{"compound": "(110)-twinned MnP-type NiSi with Ni replaced by Ti at the twin boundary", "system": "1.47 solute atoms per nm²", "method": "r²SCAN", "closest Ti-Si approach [Å]": 2.42, "closest Ti-Ni approach [Å]": 2.52, "QTAIM (Bader) atomic charge of the Ti solute [e]": 1.28, "increase in normal expansion over the pure, solute-free grain boundary [Å]": 0.09}
{"compound": "metal-insulator-metal stack of monoclinic (010) HfO2 with (001) TiN electrodes and an additional oxygen dose of 3.7 × 10¹⁴ atoms/cm²", "system": "added O atom (bonded to 5 Ti at 2.05 to 2.29 Å; 2.3 Å into the electrode from the electrode's outer plane) at interstitial O (2.3 Å into the electrode from the electrode's outer plane) in a stack", "method": "r²SCAN", "remark": "one small model of the interface; includes a wider rearrangement of the stack; atoms move off their sites", "ground-state QTAIM charge of O [e]": -1.39}
{"compound": "amorphous InGaZnO_x (In/Ga/Zn molar ratio 1/3/6)", "system": "O atom (bonded to 4 Zn; 3.84 Å from the defect) at interstitial H (charge +1; as a hydroxyl; nearest metals Zn at 2.5 Å, Zn at 2.7 Å, In at 2.7 Å, Zn at 2.7 Å and Ga at 2.8 Å)", "method": "LAK on r2SCAN geometries", "remark": "such values missed their lab check; a learned potential made the glass; includes a lasting rearrangement of the glass", "electric quadrupole coupling constant C_Q of the O-17 nucleus [MHz]": 1.85}
{"compound": "reduced-density amorphous InGaZnO4 (ρ = 5.24 g cm⁻³)", "system": "Zn atom (neighbours O at 1.91, 1.96, 2.01 and 2.08 Å; nearest metal Zn at 3.11 Å), defect-free, quenched sample 4", "method": "LAK ΔSCF on r2SCAN geometries", "remark": "not checked against measurements; a learned potential made the glass", "zinc 2p core-level binding energy minus its mean value in the film without defects [eV]": -0.46}
{"compound": "the gas-phase dissociation Hf(NMe2)3(OiPr) → Hf(NMe2)3 + OiPr", "method": "B2GP-PLYP-D3(BJ)//ωB97X-D3(BJ)", "remark": "not checked against measurements", "bond dissociation energy at 0 K [eV]": 5.49}
{"compound": "amorphous InGaZnO_x (In/Ga/Zn molar ratio 3/1/2)", "system": "Zn atom (bonded to 5 O; 2.29 Å from the defect) at interstitial H (charge +1; as a hydroxyl; nearest metals Zn at 2.3 Å, Zn at 2.3 Å, Zn at 2.5 Å, In at 2.6 Å and In at 2.7 Å)", "method": "r²SCAN", "remark": "not checked against measurements; a learned potential made the glass; without the cell's charged background, about 0.2 eV higher per unit of positive charge; with the core hole its sign may differ", "initial-state Zn 1s binding energy relative to the average for zinc in the defect-free film [eV]": -0.17, "Zn 1s binding energy shift in the initial-state approximation, relative to the same atom without the defect [eV]": 0.08}
{"compound": "methylated amorphous SiO2 (a model of SiOCH), with 2.8 Si-CH3 and 1.4 OH per nm²", "system": "reaction [C10H22Si]H* + RuO4 → [C10H22Si]ORuO2(OH)* at a full inhibitor layer of (dimethylamino)dimethyl(octyl)silane (bound by SiMe2(nOct)(NMe2) + H* → SiC10H23* + C2H7N; 0.7 per nm²), 1.45 nm² cell, gas at 10 Pa", "method": "transition-state theory on r2SCAN+rVV10", "remark": "not checked against measurements; one patch of a glass that a learned potential made; the slab may have a lower form; with estimated vibrations", "Arrhenius Ea of the reaction from the adsorbed state at 250 °C [eV]": 0.86, "log₁₀ of the Arrhenius prefactor for the surface reaction starting from the adsorbed state, in s⁻¹, at 250 °C": 12.1, "log10[k(250 °C)/s⁻¹] for the adsorbed precursor state reacting": 3.8, "log10 of the reverse rate constant in s⁻¹ at 250 °C": 0.9, "log10 of the site-normalised forward rate (s⁻¹) at 250 °C, reverse step neglected": -4.2}
{"compound": "hydrogen interstitial defect in a-Ga-Zn-O, Ga/Zn = 1/5", "system": "150-atom sample no. 1, Fermi level at the conduction band minimum, against ½H2", "method": "HSE06 (relaxed in HSE06)", "remark": "a learned potential made the glass; not checked against measurements", "formation energy at the most stable site in charge state +1 [eV]": -0.88, "lowest formation energy over sites at charge -1, considering only hydride configurations at -1 [eV]": 0.03}
{"compound": "isolated Y atom on a suspended pristine 1H-MoTe2 monolayer", "method": "RPBE on r2SCAN+rVV10 geometries", "remark": "not checked against measurements; assumes that the spin changes freely", "penetration barrier through the sheet from the most stable site [eV]": 2.08}
{"compound": "P21/c Hf0.5Zr0.5O2 with 18.8% of the cations replaced by Dy, charge-balanced by O vacancies at 4.69% site concentration", "system": "stress-free, one quasi-random Hf13Zr13Dy6O61 cell", "method": "DFT-LDA", "remark": "not checked against measurements", "pseudocubic short-axis length [Å]": 5.142, "intermediate pseudocubic lattice parameter [Å]": 5.175, "long-axis lattice parameter of the pseudocubic cell [Å]": 5.273}
{"compound": "oxygen vacancy in amorphous gallium–zinc oxide (Ga:Zn atomic ratio 5:1)", "system": "mean over samples", "method": "HSE06 + transition-state theory with r2SCAN prefactors", "remark": "a learned potential made the glass; not checked against measurements", "log₁₀(D / cm² s⁻¹) in charge state +2 at 100 °C": -23.2, "log₁₀(D / cm² s⁻¹) in charge state +2 at 200 °C": -18.5, "log₁₀(D / cm² s⁻¹) in charge state +2 at 300 °C": -15.5, "log₁₀(D / cm² s⁻¹) in charge state +2 at 400 °C": -13.5}
{"compound": "H3O⁺-assisted hydrolysis of Si(OH)2F–OSiH3 (a cluster mimicking SiO2) at the Si–O bond in water", "system": "6 further explicit waters, etchant at 1 mol/L, associative path", "method": "ωB97M-V/SMD//B3LYP-D4", "remark": "this method missed its lab check; probably too high, as the hydronium must stay beside the bond", "electronic energy of the entrance-channel complex relative to the separated-reactant asymptote [kJ mol⁻¹]": -49.2, "Eel(TS1, Si-O formation) − Eel(separated reactants) [kJ mol⁻¹]": -24.6, "Eel(INT1, adduct) − Eel(separated reactants) [kJ mol⁻¹]": -37.6, "electronic energy of TS2 (H transfer) relative to the separated reactants [kJ mol⁻¹]": -18.4, "electronic energy of the adduct intermediate IM2 with respect to the separated reactants [kJ mol⁻¹]": -18.3, "TS3 electronic energy relative to the sum of the isolated reactant energies (2-fold H transfer) [kJ mol⁻¹]": -10.2}
{"compound": "gas-phase dissociative electron attachment e⁻ + CF3COMe → CH3C(O)CF2⁻ + F", "system": "parent molecule: 1,1,1-trifluoroacetone", "method": "PBE0-D3(BJ)//ωB97X-D3(BJ)", "remark": "not checked against measurements", "0 K thermochemical threshold energy [eV]": 3.28}
{"compound": "amorphous In-Ga-O with In:Ga = 1:2", "system": "O atom (bonded to 2 In and 1 Ga at 1.89 to 2.10 Å), defect-free, quenched sample 2", "method": "LAK on r2SCAN geometries", "remark": "such values missed their lab check; a learned potential made the glass", "electric quadrupole coupling constant C_Q of the O-17 nucleus [MHz]": 4.59}
{"compound": "S vacancy near the h-BN/monolayer MoS2 interface", "system": "1.5 Å into the monolayer MoS2 from interface 2, at a site bonded to 3 Mo", "method": "HSE06+D3(BJ)", "remark": "one site in one model", "total spin magnetisation in charge state +1 [μB]": 1, "shortest Mo···Mo separation across the vacancy, charge state +1 [Å]": 3.18, "maximum on-site spin moment from Hirshfeld partitioning, on Mo, charge state +1 [μB]": 0.22}
{"compound": "Sb_ad on free-standing ML 2H-MoSe2", "method": "HSE", "remark": "the defect holds the carrier little better than the perfect sheet does; such values missed their lab check", "acceptor level (-1/0) above Ev [eV]": 2.12, "acceptor level (-1/0) below Ec [eV]": -0.15, "absolute (0/-1) transition level (vacuum level = 0) [eV]": -3.60}
{"compound": "GaAs", "space_group": "F-43m", "system": "Sb on As's site at the extrinsic stacking fault on (111), charge 0, relative to its site in the bulk", "method": "HSE06 on r2SCAN geometries (VASP)", "remark": "not checked against measurements", "relative energy of the site with local cubic stacking 1.2 Å from the fault midplane on the cation-face side [eV]": -0.008, "relative energy of the site in a hexagonally stacked layer 2.0 Å from the fault centre towards the anion-terminated face [eV]": -0.015}
{"compound": "Al_In near the a-Al2O3/bixbyite In2O3(001) interface", "system": "1.1 Å into the bixbyite In2O3 from interface 1", "method": "TASK", "remark": "one site in one model; the same calculation in HSE06 missed its lab check", "+1/0 thermodynamic transition level with respect to the VBM of bixbyite In2O3 [eV]": 0.17}
{"compound": "Pd_6/h-BN monolayer", "system": "lowest form found, unreacted with the surface", "method": "r2SCAN+rVV10", "remark": "this method missed its lab check; this method wrongly makes the bulk metal magnetic", "ΔE per atom relative to bulk metal [eV]": 1.94}
{"compound": "clean (001) surface of monoclinic WO3", "system": "ordered monolayer of the alcohol C4H10O (R-OH → RO* + H*, R = butyl, H* on a surface anion)", "method": "r2SCAN+rVV10 on rev-vdW-DF2 geometries", "remark": "not checked against measurements; a small difference, which magnifies errors; at one density or more, protons moved, so the layer isn't quite the equation's product", "differential reaction energy per molecule from 1.84 to 3.69 molecules/nm² (negative = favorable) [eV]": -1.6}
{"compound": "gaseous LaH3⁺", "system": "doublet, rearranged, cation of: lanthanum trihydride", "method": "ωB97X-D3(BJ)", "zero point energy (ZPE) [eV]": 0.484}
{"compound": "Ge DB with Ge_2O backbonding near the Al2O3/Ge(001) interface", "system": "0.3 Å into the Ge from interface 2, the lower (001) face of Ge against Al2O3, total charge 0, reaction: Ge• + H2 → Ge-H + H", "method": "HSE", "remark": "one path at one site in one model; the released atom ends up bonded, not free; an end point may not be fully relaxed; the path dips below its start; not checked against measurements", "energy change of the reaction (products minus reactants) [eV]": 0.22}
{"compound": "the gas-phase reaction TaF4I → TaF4 + I", "method": "a collision-limit estimate on CCSD(T)//PBE0-D3(BJ)", "remark": "not checked against measurements", "log10 of an upper bound on the high-pressure rate constant in s⁻¹ at 200 °C": -12.6, "log10 of an upper bound on the high-pressure rate constant in s⁻¹ at 300 °C": -7.5, "log10 of an upper bound on the high-pressure rate constant in s⁻¹ at 400 °C": -3.9}
{"compound": "the reaction 5/2 [Al(N(CH3)2)3]2(g) + TaCl5(g) → Ta(s) + 5 Al(N(CH3)2)2Cl(g) + 5 CH3NCH2(g) + 5/2 H2(g)", "method": "r2SCAN+rVV10//rev-vdW-DF2", "remark": "this method missed its lab check, putting depositions too far uphill", "reaction energy (electronic) [eV]": 11.48, "Gibbs reaction energy at 200 °C, all gases at 1 bar each [eV]": 3.01, "Gibbs reaction energy at 300 °C, all gases at 1 bar each [eV]": 1.46, "Gibbs reaction energy at 400 °C, all gases at 1 bar each [eV]": -0.08}